compound, symmetry, case, functional, result
Gd5Te7, "P-1, No. 2", temperature: 300, DFT (r2SCAN), r2SCAN BTE 4ph share of heat-carrying phonon scattering at T = 300 K 7.8 %; phonon MFP at 50% of cumulative κ_L at 300 K from the Boltzmann transport equation with r2SCAN 64.6 nm
Gd2HgO4, P-3m1, temperature: 300, DFT (r2SCAN), r2SCAN BTE 4ph share of heat-carrying phonon scattering at T = 300 K 6.7 %; phonon MFP at 50% of cumulative κ_L at 300 K from the Boltzmann transport equation with r2SCAN 55.9 nm
Pd6Ag3Te, "P2/m, No. 10", temperature: 300, DFT (r2SCAN), r2SCAN BTE 4ph share of heat-carrying phonon scattering at T = 300 K 14.4 %; phonon MFP at 50% of cumulative κ_L at 300 K from the Boltzmann transport equation with r2SCAN 3.8 nm
Sr5Bi3O, Pnma, temperature: 300, r2SCAN+rVV10, r2SCAN BTE 4ph share of heat-carrying phonon scattering at T = 300 K 7.4 %; phonon MFP at 50% of cumulative κ_L at 300 K from the Boltzmann transport equation with r2SCAN 20.3 nm
K2MnCr2S6, "Cm, No. 8", temperature: 300, DFT (r2SCAN), r2SCAN BTE 4ph share of heat-carrying phonon scattering at T = 300 K 8.0 %; phonon MFP at 50% of cumulative κ_L at 300 K from the Boltzmann transport equation with r2SCAN 15.3 nm
InSbTe3, P21/m, temperature: 300, r2SCAN+rVV10, r2SCAN BTE 4ph share of heat-carrying phonon scattering at T = 300 K 6.6 %; phonon MFP at 50% of cumulative κ_L at 300 K from the Boltzmann transport equation with r2SCAN 30.8 nm; relative increase in κ_ph at T = 300 K with all elements monoisotopic (r²SCAN including dispersion forces) 0.2 %
TlDy3Te2, "C2/m, No. 12", temperature: 300, DFT (r2SCAN), r2SCAN BTE 4ph share of heat-carrying phonon scattering at T = 300 K 11.3 %; phonon MFP at 50% of cumulative κ_L at 300 K from the Boltzmann transport equation with r2SCAN 36.5 nm